HSE06 gives hexagonal ReB2 (P63/mmc) (remark: not checked against measurements) a ρλ along the a axis at constant λ of 18.6 ×10⁻¹⁶ Ω m², a c-axis ρ₀λ figure of merit in the constant-mean-free-path approximation of 6.65 ×10⁻¹⁶ Ω m² and a ρλ averaged over directions at constant λ of 11.6 ×10⁻¹⁶ Ω m².
r²SCAN-D4//ωB97X-D3(BJ) predicts that the gas-phase dissociative ionization e⁻ + Zr(MeCp)2Me → Zr(MeCp)2⁺ + CH3 + 2 e⁻ (remark: not checked against measurements) has an Eth (thermochemical, 0 K) of 7.86 eV.
r²SCAN+rVV10 gives Au_3 on Si(100)-(2×1) fully terminated by H at one H per dimer atom (lowest-energy motif found, surface reactions not excluded) (remark: this method missed its lab check; it reacts with the surface, and a lower structure may well be missing) an energy per atom to break the cluster up completely into isolated adatoms on the surface of 0.46 eV, an E/atom above the bulk metal of 0.97 eV and an Eb = (E_slab + n E_atom − E_cluster/slab)/n of 2.85 eV.
r²SCAN+rVV10 predicts that the reaction [C4H12NSi]* + Mo(C6H6)2 → [C4H12NSi]Mo(C6H6)* + C6H6 at a full inhibitor layer of bis(dimethylamino)dimethylsilane (bound by SiMe2(NMe2)2 + H* → SiC4H12N* + C2H7N; 1.8 per nm²), less one molecule per cell, on amorphous Al2O3 with 7.2 OH per nm² (1.11 nm² cell) (remark: not checked against measurements; an unconfirmed saddle; one patch of a glass that a learned potential made; the slab has a lower form) has an energy barrier with respect to the adsorbed state of 3.02 eV.
ωB97M-V//ωB97X-D3(BJ) predicts that the dissociation of SeOCl2⁻ into SeOCl and Cl⁻ in the gas phase (remark: not checked against measurements) has a fragmentation energy at 0 K of 1.42 eV.
DLPNO-CCSD(T)/CBS//B3LYP-D4 plus ωB97M-V/SMD solvation with no outer waters gives the aqueous equilibrium [GaF4(H2O)2]⁻ + F⁻ ⇌ [GaF5]²⁻ + 2 H2O (remark: the same calculation in ωB97M-V/SMD missed its lab check; the method's mean absolute error on like measurements is 9.5 log units) a log10 of the stability constant at 25 °C of 14.1.
LDA gives a 0°-aligned heterobilayer with a WSe2 bottom layer, a MoSe2 top layer and the stacking sequence AbA CaC (sites lettered from the bottom, anions in capitals, strained to a common lattice, doped by two symmetric gates, carriers at 300 K, atoms held fixed, steps are vacuum above minus below, each extrapolated to the plane midway between the outermost atoms) (remark: the same calculation in r2SCAN+rVV10 missed its lab check) a Δφ (3×10¹³ electrons/cm²) of -69.9 mV.
r²SCAN+rVV10 gives the reaction HfCl4 → HfCl3* + Cl* at a full inhibitor layer of 1,3-dimethylimidazol-2-ylidene (bound by IMe → C5H7N2* + ½ H2; 3.4 per nm²), less one molecule per cell, on bare W(110) (1.48 nm² cell) a length of the reacting Hf–Cl bond in the transition-state structure of 4.08 Å, a length of the reacting Hf–W bond in the transition-state structure of 3.22 Å and a length of the reacting Cl–W bond in the transition-state structure of 3.26 Å.
HSE06//r²SCAN+rVV10 predicts that a rearranged form of bare β-Ga2O3(010), after adsorbing 7.3 H per nm² (1.37 nm² cell) (remark: a rebuilt layer, which a real surface needn't reach) has a vacuum-referenced VBM of the slab's upper half of -7.17 eV and a LUMO level of the upper half of the slab relative to vacuum of -2.38 eV.
r2SCAN predicts that H at an interstitial site adjacent to a Sc dopant on a Hf site (H_i–Sc_Hf) in monoclinic HfO2 (#14) (spin magnetic moments of 1 and 0 μB in charge states -1 and -2, respectively) (remark: one charge is never the lowest (negative U); the pair isn't bound at some charges; one vibration describes it poorly; the host also self-traps holes; such barriers missed their lab check, and real ones can be far lower) has a height of the crossing point above the initial-state minimum in the configuration coordinate diagram, hole capture at q = -2 of 0.23 eV.
rev-vdW-DF2 predicts that adsorbed SiH2CH3 on the Mo–Si-terminated t-MoSi2(110) surface (t = tetragonal) has a shortest silicon-silicon bond from adsorbate to surface of 2.35 Å, a nearest surface Mo distance from adsorbate Si of 2.64 Å, a nearest surface Mo distance from adsorbate H of 1.85 Å, a d(C–H) in the adsorbate of 1.10 Å, a d(C–Si) in the adsorbate of 1.89 Å and a length of the longest Si-H bond within the adsorbed species of 1.68 Å.
HSE06 predicts that P on Zn's site in wurtzite ZnO (P63mc) (remark: this charge state isn't settled) has a minimum P–O interatomic distance in charge state +3 of 1.56 Å and a phosphorus displacement from the lattice site in the +3 charge state of 0.01 Å.
optB88-vdW//rev-vdW-DF2 predicts that the reaction Ru(CO)3* → Ru(CO)2* + CO* on Ru(10-15) (remark: this method puts whole depositions too far uphill) has a surface reaction energy ΔE, each adsorbate in its own cell of -0.20 eV.
TASK on r²SCAN geometries gives 4H-SiC (P63mc) doped with 3.8×10²⁰ cm⁻³ B (0.781% of the Si sublattice) (dopants: neutral and periodic, site: hexagonal, neighbors: 4 C, lattice: undoped r2SCAN, site symmetry: 3m, SOC: off) (remark: not checked against measurements; another form is close in energy, and other methods may prefer it) a Fermi level position below the valence band maximum of the undoped host at the same hole concentration with a jellium background of 0.087 eV.
PW6B95-D3(BJ)//ωB97X-D3(BJ) gives the gas-phase reaction SiCl(CH3)3 + Si(OCH3)(OSiH3)3 → Si(CH3)3(OSi(OSiH3)3) + CH3Cl (second reactant: a molecular model of a methoxy group; surface modeled: silica) (remark: not checked against measurements; one step's saddle wasn't found in DFT) an enthalpy of the singlet transition state for step 2 of 2 relative to the separated reactants at 298 K of 212.8 kJ/mol.
r2SCAN predicts that cadmium-doped wurtzite ZnO (25% of cation sites) ((0001) thin film under +3% biaxial strain, one quasirandom Zn36Cd12O48 supercell, monodomain state) (remark: the same calculation in r2SCAN+rVV10 missed its lab check) has a d33,f (clamped film, out-of-plane) of 15.03 pm/V.
PBEsol gives a Sb dopant on a B site (Sb_B) in BN (#216) (net charge +2 e) (remark: from a small supercell, whose images affect the defect strongly) a d_Sb–N (4 nearest N) of 1.87 Å and a k_stretch(Sb–N) for the 4 nearest N atoms of 32.7 eV/Å².
r2SCAN gives an extra Na atom in organosilicate glass (SiCOH) with one methyl group to three Si (charge 0, mean over cells) (remark: the glass is a bond-switching model) a Bader net charge qB of Na at the initial site of the migration path of 0.42 e, a net spin moment at the initial site of the migration path of 1 Bohr magnetons, a Na nearest-neighbor distance before migration of 2.48 Å and an E_strain of the glass (initial state of migration) of 0.09 eV.
B2GP-PLYP-D3(BJ)//ωB97X-D3(BJ) gives gas-phase SiF3 fragmenting into SiF2 and atomic fluorine (remark: not checked against measurements) a BDE(0 K) of 4.51 eV.
LAK + defect scattering theory predicts that Nb on Al's site in Al (Fm-3m) has a specific residual resistivity (dilute limit) of 8.29 μΩ cm per at.%.
HSE06 gives a Cl dopant on a N site (Cl_N) in wurtzite AlN (#186) (charge -1, spin 1/2, about Cs symmetry, nucleus: N with 4 Al at 1.88 to 1.99 Å, 1.99 Å from the atom with the most spin, mean of 2 alike) an isotropic hyperfine parameter A_iso of ¹⁴N of 13.4 MHz, an axial part b of the ¹⁴N hyperfine interaction (A∥ = a_iso + 2b) of 1.02 MHz, a ¹⁴N NQCC of -0.33 MHz, a ηQ of 0.55, a Voronoi spin population of the atom of 0.029 electrons and a s contribution to the site's PAW-sphere spin magnetisation of 0.004 electrons.
ωB97M-V//ωB97X-D3(BJ) gives gaseous SnClI (name: chloroiodotin) a cation relaxation energy (E_relaxed − E_neutral geometry) of -0.26 eV and an E(anion, optimized) − E(anion, neutral geometry) of -0.25 eV.
CCSD(T)//ωB97X-D3(BJ) gives the gas-phase ion-pair formation e⁻ + nBuOH → nBu⁺ (rearranged) + OH⁻ + e⁻ (parent molecule: 1-butanol) (remark: not checked against measurements) an Eth (thermochemical, 0 K) of 9.32 eV.
ωB97M-V/SMD//B3LYP-D4 predicts that the first transition state along the H3PO4-mediated Si–N hydrolysis pathway of an aqueous Si(NH2)2(OH)-NHSiH3 cluster representing Si3N4 (3 further explicit waters, etchant at 1 mol/L, associative path; at this point: Si-O forms) (remark: the vibrations don't confirm a saddle) has a Wiberg index of the scissile Si–N bond to the leaving group of 0.81, a net atomic charge of the silicon centre from intrinsic atomic orbitals of 1.83 e, a net atomic charge of the leaving N from IAO population analysis of -1.20 e and a Wiberg bond index of the forming Si–O bond of 0.04.